Simulation summary

Magnéli phase V9O17 by r²SCAN+U → bulk modulus 214 GPa
Ni4Ge3Si (Pm, No. 6) by r²SCAN → bulk modulus 156 GPa
intermetallic Mg6Rh5Ag (Cmmm, No. 65) by r²SCAN → bulk modulus 117 GPa
gold oxide (Au2O3) (Fdd2, No. 43) by r²SCAN → bulk modulus 104 GPa